Compound, Symmetry, Theory, net magnetic moment μ [μ_B/atom]
V5F12, P312, r2SCAN+U, 0.4
Sr2PdH4, Cmc21, r2SCAN meta-GGA, 0.0
OsFeO4, P21212, r2SCAN+U, 0.0
V3MnOs2Be2, C2, r2SCAN meta-GGA, 0.1
PbPt2Y, P63/mmc, r2SCAN meta-GGA, 0.0
Cr2CClF, P3m1, r2SCAN+rVV10, 0.0
PbAgI3, C2/m, r2SCAN+rVV10, 0.0
Cu2LiSi, Fm-3m, DFT (PBE), 0.0